First-principles data

[DD-PBE0 on HSE06 geometries] HfO2 (Pca21), F on O's site next to N on O's site, charge +1, spin 1/2, on the O site with 3 Hf at a mean 2.10 Å and the O site with 3 Hf at a mean 2.10 Å, about C1 symmetry, nucleus: Hf with 5 O at 2.03 to 2.20 Å, 1 N at 2.16 Å and 1 F at 2.34 Å, 2.16 Å from the atom with the most spin (remark: the electron may be partly the host's own; the isotropic part lacks core polarization): isotropic hyperfine coupling constant of ¹⁷⁷Hf = -16.5 MHz, ¹⁷⁷Hf dipolar HFC A_dip (A∥ = A_iso + 2A_dip) = -0.75 MHz